First-principles data

At the DFT-LDA level, CaCoB4 (Cmmm, orthorhombic) shows a volume of 9 Å^3/atom.